{"compound": "CaTi2O4", "space_group": "Cmcm", "method": "r2SCAN+U", "average partial charge on calcium by Bader partitioning [e]": 1.56, "average partial charge on titanium by Bader partitioning [e]": 2.02, "average partial charge on oxygen by Bader partitioning [e]": -1.40}
{"compound": "3C-gallium(III) phosphide", "method": "r²SCAN", "average partial charge on gallium by Bader partitioning [e]": 0.91, "average partial charge on phosphorus by Bader partitioning [e]": -0.91}